Computed values

When LaRhGe₃ (I4mm, no. 107) is calculated with r²SCAN, the states at the Fermi level is 0.31 per eV per atom. When La₂Ni₄AlSi₃ (P-4m2, no. 115) is calculated with r²SCAN, the unscreened plasma energy of free electrons is 3.89 eV, the least unscreened plasma energy over polarisations is 2.41 eV, the lowest plasmon is 15.06 eV, the sunlight absorbed by an opaque piece is 43 %, the daylight through a 10 nm film is 33 % and the width of hyperbolic range is 0.00 eV. We ran r²SCAN on Y₆IrS₅ (C2/m, no. 12) and found that its resistivity times mean free path along worst axis is 33.4 ×10⁻¹⁶ Ω m². When YSe₃ (C2, no. 5) is calculated with HSE, the calculated least direct gap is 1.84 eV and the calculated band gap with spin-orbit coupling is 1.46 eV. We ran r²SCAN on Pb₁₃O₁₀Br₆ (C2/c, no. 15) and found that its nearest neighbours (Pb–O) is 2.19 Å and its nearest neighbours (Pb–Br) is 2.99 Å. When K₂CaMgSb₂ (P-4m2, no. 115) is calculated with r2SCAN+rVV10, the electron effective mass is 0.22 m_e. When SrCaAgBi (F-43m, no. 216) is calculated with r2SCAN + spin-orbit coupling, the valence spin splitting is 98 meV, the valence spin splitting coefficient α is 1.4 eV Å and the conduction spin splitting is 0.00 meV. When Sc₂Co₃Si (R-3m, no. 166) is calculated with r²SCAN, the field gradient Vzz (Sc) is -0.38 ×10²¹ V/m², the field gradient's asymmetry (Sc) is 0.00, the quadrupole coupling size (Sc) is 2.01 MHz, the highest NQR line (Sc) is 0.430 MHz, the field gradient Vzz (Co) is 3.83 ×10²¹ V/m² and the field gradient's asymmetry (Co) is 0.49.